DFT results

With PET-OMat-S (machine-learned potential), we obtain for In5AgSeS7 (R3m) a formation energy of -0.52 eV per atom.